Calculated properties

DFT-r2SCAN predicts that an O vacancy with added H near the interface of amorphous HfO2 on amorphous InGaZn4O7 (0.6 Å into the amorphous InGaZn4O7 from interface 1) (remark: one site in one model; the defect moves or rebonds away from this site; a lower state of another sort isn't counted; a lower structure may be missing; the passivant doesn't stay bonded at the defect; a nearby site is lower; includes a wider rearrangement of the stack; its depth differs with its charge; not checked against measurements) has a hydrogen binding energy with respect to interstitial H 5.8 Å into amorphous InGaZn4O7 (positive = bound), Fermi level at the valence-band maximum of amorphous InGaZn4O7 of 1.14 eV and a H dissociation energy to interstitial H 5.8 Å into a-InGaZn4O7, EF at the CBM of a-InGaZn4O7 of 1.14 eV.